{"compound": "bare Mo(110)", "system": "reaction MoCp2H2 → MoH(C5H5)2* + H* (MoCp2H2 = bis(cyclopentadienyl)dihydridomolybdenum) at a full inhibitor layer of acetic acid (bound by AcOH → C2H3O* + O* + ½ H2; 3.9 per nm²), less one molecule per cell,, 1.54 nm² cell", "method": "r2SCAN+rVV10", "remark": "an unconfirmed saddle; the inhibitors move aside, over an unknown barrier", "shorter active Mo-H distance in the transition state [Å]": 1.81, "longer forming-or-breaking Mo-H distance at the TS [Å]": 2.31, "reacting Mo···Mo separation at the saddle point [Å]": 3.08}